We ran PBEsol on neutral v(Pd) in Ni₅Pd₄ in I4/mmm, No. 139 (supercell of 27 atoms) and found that its mean outward shift of the defect site's first shell of neighbours is -0.047 Å and its largest shift of a host atom is 0.142 Å.
We ran r2SCAN on a neutral Mg-on-Se antisite (site 2 of 4) in Mg3Cd3Se4Te2 in P3m1 (48-atom cell) and found that its mean outward shift of the defect site's first shell of neighbours is -0.272 Å.
When neutral v(Sc) in CuScCaS₂Te in Cmcm, No. 63 (supercell of 36 atoms) is calculated with r2SCAN, the mean outward shift of the defect site's first shell of neighbours is 0.219 Å and the largest shift of a host atom is 0.385 Å.
We ran r2SCAN on neutral v(C) (next to 3 Al and 3 Ti) in Ti₃Al₄C₆ in R3̄m, No. 166 (supercell of 52 atoms) and found that its mean outward shift of the defect site's first shell of neighbours is 0.102 Å and its largest shift of a host atom is 0.109 Å.
We ran r2SCAN on neutral v(Ga) in AlGaMn in P4₂/mmc, No. 131 (supercell of 24 atoms) and found that its mean outward shift of the defect site's first shell of neighbours is -0.001 Å and its largest shift of a host atom is 0.089 Å.
We ran r2SCAN on neutral La(Sb) in LaNa₂SbTe₄ in P2/m, No. 10 (supercell of 32 atoms) and found that its mean outward shift of the defect site's first shell of neighbours is 0.116 Å and its largest shift of a host atom is 0.124 Å.
When neutral Pd(Au) in ZnAuPd₆ in P4/mmm, No. 123 (supercell of 32 atoms) is calculated with r2SCAN, the mean outward shift of the defect site's first shell of neighbours is -0.017 Å and the largest shift of a host atom is 0.023 Å.
We ran r2SCAN on a neutral Ta vacancy (6-fold site) in Ta3Si2 in P4/mbm (30-atom cell) and found that its mean outward shift of the defect site's first shell of neighbours is -0.142 Å and its largest shift of a host atom is 0.198 Å.
We ran PBEsol on neutral v(As) (site 4 of 4) in Ga₅InP₂As₄ in Pmm2, No. 25 (supercell of 24 atoms) and found that its mean outward shift of the defect site's first shell of neighbours is -0.252 Å and its largest shift of a host atom is 1.085 Å.
We ran r2SCAN on neutral v(Cu) in CuPdHf₄ in Cmmm, No. 65 (supercell of 36 atoms) and found that its mean outward shift of the defect site's first shell of neighbours is -0.004 Å and its largest shift of a host atom is 0.047 Å.
When a neutral La-on-Bi antisite (site 1 of 2) in LaBi2AlO6 in R3 (30-atom cell) is calculated with r2SCAN, the mean outward shift of the defect site's first shell of neighbours is 0.012 Å and the largest shift of a host atom is 0.189 Å.
When a neutral Au-on-In antisite (site 5 of 6) in AgIn6Au5Sn3 in P1 (30-atom cell) is calculated with r2SCAN (remark: doubtful: the result may have an error that comes from the set-up or the analysis), the mean outward shift of the defect site's first shell of neighbours is -0.042 Å.
We ran r2SCAN on neutral v(Si) (next to 4 Si) in ordered Sn₀.₂₅Si₀.₇₅ in P4̄m2, No. 115 (supercell of 32 atoms) and found that its mean outward shift of the defect site's first shell of neighbours is -0.292 Å and its largest shift of a host atom is 0.360 Å.
We ran PBEsol on neutral v(F) in HgNaCsF₆ in P312, No. 149 (supercell of 27 atoms) and found that its mean outward shift of the defect site's first shell of neighbours is 0.383 Å and its largest shift of a host atom is 1.075 Å.
When neutral Co(Ag) in Al₂AgCo₂ in R3m, No. 160 (supercell of 35 atoms) is calculated with r2SCAN, the mean outward shift of the defect site's first shell of neighbours is -0.048 Å and the largest shift of a host atom is 0.076 Å.
We ran r2SCAN on neutral v(La) in Zn₃LaN₃ in P6₃/mmc, No. 194 (supercell of 42 atoms) and found that its mean outward shift of the defect site's first shell of neighbours is 0.150 Å and its largest shift of a host atom is 0.203 Å.
We ran r2SCAN on neutral Va(C) (site 1 of 3) in Ti₃VC₃N in R3m, No. 160 (supercell of 32 atoms) and found that its mean outward shift of the defect site's first shell of neighbours is 0.068 Å and its largest shift of a host atom is 0.070 Å.
We ran r2SCAN on neutral Mg(Ti) in Ti₃MgC in Pm3̄m, No. 221 (supercell of 40 atoms) and found that its mean outward shift of the defect site's first shell of neighbours is 0.035 Å and its largest shift of a host atom is 0.035 Å.
When neutral Zn(W) in Al₂ZnW in I4̄m2, No. 119 (supercell of 36 atoms) is calculated with r2SCAN, the mean outward shift of the defect site's first shell of neighbours is 0.014 Å and the largest shift of a host atom is 0.057 Å.
When a neutral Sb vacancy (4-fold site) in MgLa2Ni4Sb3 in P-4m2 (30-atom cell) is calculated with r2SCAN, the mean outward shift of the defect site's first shell of neighbours is -1.047 Å and the largest shift of a host atom is 1.058 Å.
When neutral Si(Ge) in Si₄C₃Ge in Pm, No. 6 (supercell of 32 atoms) is calculated with r2SCAN, the mean outward shift of the defect site's first shell of neighbours is -0.024 Å and the largest shift of a host atom is 0.027 Å.
When neutral v(Au) (site 3 of 3) in Au₃Pd in Pmm2, No. 25 (supercell of 32 atoms) is calculated with r2SCAN, the mean outward shift of the defect site's first shell of neighbours is -0.047 Å and the largest shift of a host atom is 0.106 Å.
We ran r2SCAN on neutral Zn(Hg) (site 1 of 3) in ordered Cd₀.₁₂₅Hg₀.₅Zn₀.₃₇₅Te in Cmm2, No. 35 (supercell of 32 atoms) and found that its mean outward shift of the defect site's first shell of neighbours is -0.144 Å and its largest shift of a host atom is 0.153 Å.
We ran r2SCAN on neutral v(Y) in CuYSi in P4/nmm, No. 129 (supercell of 24 atoms) and found that its mean outward shift of the defect site's first shell of neighbours is -0.032 Å and its largest shift of a host atom is 0.168 Å.
We ran r2SCAN on neutral v(Ba) in Ba₄Sb₃ in I4̄3d, No. 220 (supercell of 28 atoms) and found that its mean outward shift of the defect site's first shell of neighbours is -0.018 Å and its largest shift of a host atom is 0.516 Å.
When neutral v(Pd) (site 2 of 3) in NiPd₃Ge₄ in Pm, No. 6 (supercell of 32 atoms) is calculated with r2SCAN, the mean outward shift of the defect site's first shell of neighbours is -0.082 Å and the largest shift of a host atom is 0.289 Å.
We ran r2SCAN on neutral v(La) in Al₂LaBaO₆ in Fm3̄m, No. 225 (supercell of 40 atoms) and found that its mean outward shift of the defect site's first shell of neighbours is 0.112 Å and its largest shift of a host atom is 0.112 Å.
We ran r2SCAN on neutral v(W) in Pt₂WTiSi₄ in P4/mmm, No. 123 (supercell of 32 atoms) and found that its mean outward shift of the defect site's first shell of neighbours is -0.074 Å and its largest shift of a host atom is 0.100 Å.
We ran r2SCAN on a neutral Ba vacancy (next to 3 Se and 4 Te) in BaTeSe in Imm2 (36-atom cell) and found that its mean outward shift of the defect site's first shell of neighbours is 0.053 Å and its largest shift of a host atom is 0.324 Å.
We ran r2SCAN on neutral Al(Ga) in ordered In₀.₅Ga₀.₂₅Al₀.₂₅Sb in P4̄m2, No. 115 (supercell of 32 atoms) and found that its mean outward shift of the defect site's first shell of neighbours is 0.007 Å and its largest shift of a host atom is 0.008 Å.
We ran r2SCAN on neutral Sc(Y) in PdScY in P31m, No. 157 (supercell of 27 atoms) and found that its mean outward shift of the defect site's first shell of neighbours is -0.040 Å and its largest shift of a host atom is 0.096 Å.
When neutral Mg(Zn) (next to 1 Se and 3 Te) in ordered Mg₀.₂₅Zn₀.₇₅Se₀.₂₅Te₀.₇₅ in Cm, No. 8 (supercell of 32 atoms) is calculated with r2SCAN, the mean outward shift of the defect site's first shell of neighbours is 0.085 Å and the largest shift of a host atom is 0.137 Å.